Simulation summary

Ti4O5 (titanium oxide) (#87), silver-on-titanium substitution (Ag_Ti), 1 in 16 | DFT-r2SCAN | density of electronic states g(E) within roughly 0.4 eV on either side of the Fermi level 0.344 states/eV per atom